Computed values

At the vdW-DF2 level, a free-standing 2D crystal of Sc2CF2 [R-3m, no. 166] (2-layer slab) shows an ionization potential of 5.3 eV.
At the GAM level, a neutral carbon vacancy (V(C)) (site 1 of 2) in a sheet of zinc tetracyanidoborate (ZnB2C8N8) (19 atoms per supercell) (remark: doubtful) shows an electron affinity of 5.5 eV.
According to DFT-LDA, Ta substituting for In (7-fold site) in Pd3In7 [Im-3m] (1 in 28) has a density of states within about 0.4 eV of the Fermi level of 0.309 states/eV per atom.
At the HSE06 hybrid DFT level, the (100) Zr2Te surface [C2/m, no. 12] (thickness t = 15.2 Å) shows a work function of 4.0 eV.
At the DFT (PBEsol) level, a neutral carbon vacancy (V(C)) (site 3 of 5) in TaNbC2 [P-1, no. 2] (32-atom supercell, referenced to the pure elements) shows a defect formation energy of 0.6 eV.
According to mBEEF, Pb substituting for Ag (4-fold site) in Ag6GeSO8 [I41/amd] (1 in 12) (remark: doubtful: it includes the strain energy of another functional's geometry) has a substitution energy of -1.2 eV.
According to HSE06 hybrid DFT, Ta3Pd7Au2 [I4/mmm, no. 139] has a density of states within about 0.4 eV of the Fermi level of 0.364 states/eV per atom.
According to r2SCAN meta-GGA, CdHg4Se2Te3 [R3m, no. 160] has an energy of formation of -0.3 eV per atom.
At the SOGGA level, Zr2Cu2SiGeAs2 [P-4m2, no. 115] shows a volume of 16 Å³ per atom.
At the r2SCAN meta-GGA level, the (010) Ga2BP3 surface [Cm, no. 8] (thickness t = 5.4 Å) shows a mean distance to the nearest neighbour of 2.096 Å, a distance between the film's outermost nuclei of 4.158 Å and a shortest distance between two atoms of 1.955 Å.
According to LAK, Sr2SO5 [C2, no. 5] (remark: doubtful: the cell and its end members may not have kept one structure) has an energy of mixing from SrS3 and SrO3 in the Aea2 structure of -283.2 meV/atom.
According to r2SCAN+rVV10, As substituting for Al in MoSi2-type Au2Al [I4/mmm] (1 in 9) has a density of states within about 0.4 eV of the Fermi level of 0.245 states/eV per atom.
According to TASK, antimony at the arsenic position (Sb(As)) in GeAs2Te4 [R-3m, no. 166] (1 in every 8 substituted) has a calculated widest gap near the Fermi level of 0.370 eV and a calculated gap between filled and empty levels of 0.370 eV.
According to DSH, Zn3Ga2Se6 [R3] has a calculated widest gap near the Fermi level of 2.782 eV and a calculated gap between filled and empty levels of 2.782 eV.
According to DFT (PBEsol), the (010) wurtz-stannite Ag2ZnSiS4 surface (thickness t = 13.8 Å) has an ionization potential of 5.3 eV.
At the DFT (PBEsol) level, a (11-20)-oriented surface of ruthenium(VI) oxide (RuO3) [P6322, no. 182] (thickness t = 9.4 Å) shows a work function of 6.6 eV.
At the HSE06 hybrid DFT level, a neutral arsenic vacancy (V(As)) (site 1 of 5) in Ga2Al3As5 [Cm, no. 8] (30 atoms per supercell) (remark: doubtful: the run may have ended in a false, metastable or unconverged electronic or spin state) shows a calculated widest gap near the Fermi level of 1.065 eV, a calculated gap between filled and empty levels of 0.000 eV, a net spin moment of the cell of 0.000 μB and a largest spin moment on one atom of 0.000 μB.
At the HSE06 hybrid DFT level, LaAu2 [Imma, no. 74] shows a density of states within about 0.2 eV of the Fermi level of 0.639 states/eV per atom.
At the HISS level, the (010) surface of Ba2AgIn2 [C2/m] (7.8 Å film) shows a work function of 2.4 eV.
According to vdW-DF3-opt2, the (101) Sc3CuAl2 surface [P4/mmm, no. 123] (thickness t = 9.2 Å) has a calculated band gap of 0.0 eV.
According to LAK, MgGaAlO4 [Imma, no. 74] has a calculated band gap of 5.0 eV.
According to r2SCAN meta-GGA, K3RbNa2Ir2Br12 [Cm, no. 8] (remark: doubtful: it includes the strain energy of another functional's geometry) has an energy of formation of -1.4 eV per atom.
According to DFT-LDA, Cd2HgSTe2 [I-4m2] has a bulk modulus of 55 GPa.
At the r2SCAN meta-GGA level, Pb8Cd2SeS5Te4 [Cm, no. 8] shows a volume of 29 Å³ per atom.